{"compound": "amorphous Al₂O₃ bearing 7.2 OH groups per square nanometer", "system": "O atom (bonded to H and C, and to Al of the surface) of intact adsorbed tBuOH, surface coverage 0.90 nm⁻²", "method": "PBEsol ΔSCF on r²SCAN+rVV10 geometries", "remark": "one small patch, and a learned potential made the glass; the surface is metastable, as it has a lower form", "O 1s XPS peak position on a binding-energy scale zeroed at the adsorbate-free surface's vacuum level and calibrated with one measured line [eV]": 539.24, "oxygen 1s core-electron binding energy shift (ΔCEBE) from the same level in the substrate [eV]": 3.20}
{"compound": "gas-phase electron-impact dissociative ionization e + NbF₄ → NbF₃⁺ + F + 2e", "method": "CCSD(T)//ωB97X-D3(BJ)", "remark": "not checked against measurements", "thermodynamic energy threshold E_thr at 0 K [eV]": 14.03}
{"compound": "Ga₂O₃ with an amorphous structure", "system": "Ga atom (bonded to 5 O; 2.81 Å from the defect) at interstitial H (charge -1; as H on metal; nearest metals Ga at 1.6 Å, Ga at 1.9 Å, Ga at 2.8 Å, Ga at 2.9 Å and Ga at 2.9 Å)", "method": "HSE06 on r²SCAN geometries", "remark": "such values missed their lab check; a learned potential made the glass; usually not the lowest form at this charge", "⁷¹Ga quadrupolar coupling constant C_Q [MHz]": 12.6}
{"compound": "β-phase Si₃N₄ (0001) surface with areal densities of 6.0 NH₂/nm² and 6.0 NH/nm²", "system": "band of the wag of CH2 bonded to C and N (mixed with the umbrella of CH3 bonded to C; 2 modes per cell) at the reacting site after the step N-H* + Hf(NEtMe)4 → N-Hf(NEtMe)3* + HNEtMe, supercell cross-section 1.5 nm²", "method": "PBEsol", "remark": "not checked against measurements; the product may have lower forms", "per-cell infrared absorption intensity for light polarized normal to the surface [km/mol]": 0.4}
{"compound": "Co_5 cluster on the clean m-HfO₂(1̄11) surface", "system": "lowest-energy structure found, unreacted with the surface", "method": "PBEsol", "remark": "the same calculation in r2SCAN+rVV10 missed its lab check", "energy per atom relative to the bulk metal [eV]": 1.96, "average binding energy per atom of the supported cluster, free-atom reference (positive = bound) [eV]": 3.86, "fragmentation energy into adsorbed clusters of 3 and 2 atoms [eV]": 2.42}
{"compound": "surface reaction CHC(ads) → CH(ads) + C(ads) on oxygen-covered Mo(110) (6.2 O atoms/nm²)", "system": "cell cross-section 1.12 nm^2", "method": "rev-vdW-DF2", "remark": "this method missed its lab check on clean surfaces' barriers; the layer rearranges into a higher form than its reference, and a lower one may exist", "reverse activation energy relative to the separately adsorbed products [eV]": 1.68}
{"compound": "HCN on CN/Ir(111) at a precoverage of 6.8 CN/nm²", "system": "cell cross-section 1.03 nm^2", "method": "r²SCAN+rVV10//rev-vdW-DF2", "remark": "the same calculation in rev-vdW-DF2 missed its lab check on clean surfaces; the search may have missed a lower arrangement of the layer", "adsorption energy E_ads (negative = bound) [eV]": -1.53, "change in adsorption energy relative to the clean surface (positive = weaker binding) [eV]": 0.13}
{"compound": "gas-phase reaction AlMe2(NEtMe) → AlMe2(NHMe) + C2H4", "method": "ωB97M(2)//PBE0-D3(BJ)", "remark": "not checked against measurements", "ΔH_rxn at 298 K [kJ mol⁻¹]": 77.6}
{"compound": "low-cristobalite SiO₂ (101) facet terminated by single silanols at 4.9/nm²", "system": "Hf atom (in Cl2H3HfN2; bonded to 2 N and 2 Cl, and to 2 O of the surface) of the adsorbed product of the step O-HfCl3* + N2H4 → O-HfCl2(NHNH2)* + HCl (earlier: HfCl4 binds at O-H and loses Cl as HCl), surface coverage 0.61 nm⁻²", "method": "r²SCAN ΔSCF on r²SCAN+rVV10 geometries", "remark": "its lab check passed, but had no case like this; its calibration, in a metal, may not carry over; the product may have lower forms; less sure for a transition metal in a compound", "Hf 4f7/2 XPS peak position on a binding-energy scale zeroed at the adsorbate-free surface's vacuum level and calibrated with one measured line [eV]": 22.63}
{"compound": "WSi₂ (tungsten disilicide)", "space_group": "I4/mmm", "system": "isolated [001] nanowire with a diameter of 0.44 nm, made, modeled as a periodic W₃Si₆ cell of 9 atoms", "method": "r2SCAN", "remark": "partly reconstructed from the ideal cut; magnetic here, unlike the bulk, perhaps spuriously; another spin state competes", "Fermi-level DOS per atom [states/(eV atom)]": 0.225}
{"compound": "Cl-terminated Si(100)-(2×1), one Cl per dimer atom", "system": "etch step (*Si)SiCl3 → *SiCl + SiCl2(g) (SiCl2 leaving; once the site has reacted with 2 Cl2; Ge in place of one of the site's Si neighbours), 1.18 nm^2 surface supercell", "method": "HSE06-D3(BJ)//r²SCAN+rVV10", "remark": "not checked against measurements; includes the strain of a crowded layer", "reaction energy to separated products at the most favorable site found [eV]": 0.93, "reaction energy to the adsorbed products, before desorption [eV]": 0.67}
{"compound": "Co(CO)* on Co(0001)", "method": "rev-vdW-DF2", "remark": "this method missed its lab check", "formation energy relative to Co(s), CH₄(g), H₂O(g) and H₂(g) [eV]": 2.06}